First-principles data

We ran ωB97X-D3(BJ) on the protolytic cleavage of a ligand from AlH(CH3)2 by (CH3)2NNH2 yielding Al(CH3N(CH3)NH)(CH3)2 and H2 in the gas phase and found that its r(Al–H) of the reacting bond in the first reactant is 1.59 Å, its Al-H Mayer BO (reacting bond, reactant 1) is 0.94, its Hirshfeld charge of Al in the first reactant is 0.55 e, its second reactant's reacting H–N bond length is 1.01 Å and its Mayer's bond order for the reacting hydrogen-nitrogen bond in the second-listed reactant is 0.99.